Formula & System & Functional & Remark & ²⁹Si principal hyperfine coupling constant (smallest in magnitude) [MHz] & Intermediate-magnitude principal value of the ²⁹Si hyperfine tensor [MHz] & Largest-magnitude principal value of the ²⁹Si hyperfine tensor [MHz] \\
\hline
elemental silicon (Si) & Al on a lattice site paired with Pt on a lattice site, charge 0, spin 1/2, about C1 symmetry, nucleus: Si with 3 Si at 2.34 to 2.36 Å and 1 Al at 2.43 Å, 6.07 Å from the atom with the most spin & HSE06 hybrid DFT & the isotropic part lacks core polarization & -22.2 & -22.5 & -40.6 \\